Computed values

4H-SiC, complex of Sc on the Si site and a C vacancy, 4H polytype, charge -2, spin 1/2, on the hexagonal site of C and the quasi-cubic site of Si, about Cs symmetry, nucleus: C with 4 Si at 1.88 to 1.95 Å, 3.4 Å from the atom with the most spin, mean of 2 alike by HSE06 -> isotropic ¹³C hyperfine coupling constant 58.1 MHz, axial component b of the carbon-13 hyperfine tensor (A∥ = a + 2b) 5.91 MHz, ∫(ρ↑ − ρ↓) dV over the atom's Voronoi cell 0.071 electrons, site-projected net spin of s character (PAW sphere) 0.009 electrons, net p-electron spin within the atom's projector augmented-wave sphere 0.032 electrons
cubic C [Fd-3m, cubic], Mn at a substitutional site, charge 0, spin 1/2, about D2d symmetry, nucleus: C with 4 C at 1.54 Å, 3.57 Å from the atom with the most spin, mean of 2 alike by DD-PBE0 on HSE06 geometries -> isotropic ¹³C hyperfine coupling constant 0.27 MHz, axial component b of the carbon-13 hyperfine tensor (A∥ = a + 2b) 0.52 MHz, ∫(ρ↑ − ρ↓) dV over the atom's Voronoi cell 0.000 electrons